Simulation summary

r2SCAN+U predicts that Ca2Cu(AsO4)2·2H2O (space group P21/c) has a cell volume per atom of 10.7 Å^3/atom.